Calculated properties

(11-26)-oriented Fe6Ga surface (space group R-3m, No. 166); r2SCAN; surface energy per unit area: 2.41 J m-2
(131)-oriented PrNiGe3 surface (space group Cmmm, No. 65); RPBE; C adsorption energy (RPBE): 3.31 eV
Ba15Cu8SnO24 (space group C2, No. 5); r²SCAN+U; ρ_calc: 6.26 g cm⁻³; decomposition energy ΔE_d (compound minus competing phases): 81 meV/atom
Sc6IrO12 (space group R-3, No. 148), N at an interstitial site (N(i)); r2SCAN; N binding energy (one added atom): -3.22 eV; lattice volume expansion due to a single nitrogen interstitial: 11.3 Å3; change in total magnetic moment of the cell on adding one N atom: 1 μ_B
Zr2Zn3Al (space group R-3m, No. 166); PBEsol (remark: the magnetic order is undecided); net magnetization: 0.10 μ_B/atom
HfGeO4 (hafnium germanate) (space group I41/amd, No. 141); an optimally tuned hybrid with spin-orbit coupling; computed E_g: 7.19 eV
CuCd2AlS4 (space group I-4, No. 82); an optimally tuned hybrid (PBE-based); optimally tuned short-range exact-exchange fraction: 26.9 %; WF spread Ω for the orbital used to tune the hybrid: 0.68 Å²
CdAlSbS (space group R3m); r²SCAN+rVV10; B_0: 57 GPa
Tl2TeO2F4 (space group C2/m); HSE06+D3; computed smallest direct band-gap energy E_g,dir: 4.76 eV; computed energy gap including spin-orbit interaction: 4.58 eV; ρ_calc: 6.24 g cm⁻³; decomposition energy ΔE_d (compound minus competing phases): 3 meV/atom
(110)-oriented L10 MnGa surface (space group P4/mmm, No. 123); r2SCAN; surface energy per unit area: 1.31 J m-2
α-GeTe (space group R3m); HSE06 with spin-orbit coupling where it matters, averaged at 300 K, over all directions; HSE06 mean hole effective mass m_h*: 0.20 mₑ; vs expt.: hole mass 0.3 m_e (2e+20 carriers per cm³, density-of-states)
CuGePS (space group Pca21); r²SCAN+rVV10; V/N: 18.5 Å³/atom